When Re on W's site in 2H-WSe2 (P63/mmc) (2H polytype, at the measured lattice, charge +1, atom: Se with 1 Re at 2.51 Å and 2 W at 2.52 Å, 2.5 Å from the defect) is calculated with PBEsol ΔSCF on r2SCAN geometries (remark: such values missed their lab check, which had only other elements), the Se 3d core-level shift relative to the perfect crystal is 0.56 eV.